First-principles data

Within r2SCAN, Ti3Co2Pd in P4/mmm is found to have a Bader partial charge averaged over Ti sites of 1.31 e, a Bader partial charge averaged over Co sites of -1.33 e and a Bader partial charge averaged over Pd sites of -1.26 e.
Within r2SCAN, Sr3Be2O5 in P21/c is found to have an elastic modulus c11 of 102 GPa, an elastic modulus c12 of 40.6 GPa, an elastic modulus c13 of 61.0 GPa, an elastic modulus c22 of 208 GPa, an elastic modulus c23 of 56.1 GPa and an elastic modulus c33 of 148 GPa.